DFT results

| Formula | Space group | System | Theory | Result |
|---|---|---|---|---|
| KNaCdTe2 | Cmc21 | interstitial H | r2SCAN+rVV10 | binding energy of one added H atom -1.80 eV; volume that one added H atom takes up 2.3 Å³; change of the cell's net moment with one H atom added 1 μB |
| Be7CuZn4 | P-3m1 | - | r2SCAN | bulk modulus 122 GPa |